DFT results

first transition state of Sc-N bond breaking in the wet etching of ScN by aqueous HF₂⁻ (cluster model Sc(OH)F(H₂O)-NHSc(OH)₂(H₂O)), 3 further explicit waters, etchant at 1 mol/L, a path on which the metal first binds the new group; at this point: Sc-F forms by ωB97M-V/SMD//B3LYP-D4 => Sc-N Wiberg bond order (bond to the leaving group) 0.47, IAO charge on the central Sc atom 1.46 e, IAO partial charge of the leaving nitrogen atom -1.02 e, Wiberg bond index of the forming Sc–F bond 0.11
second transition state (TS2) in the mechanism by which HF cleaves the Sc–N bond of ScF₂(H₂O)-NHSc(OH)₂(H₂O) (a cluster representing ScN) in water, 3 further explicit waters, etchant at 1 mol/L, a path on which the metal first binds the new group; at this point: Sc-N breaks and H transfer by ωB97M-V/SMD//B3LYP-D4 => Sc-N Wiberg bond order (bond to the leaving group) 0.12, IAO charge on the central Sc atom 1.47 e, IAO partial charge of the leaving nitrogen atom -1.01 e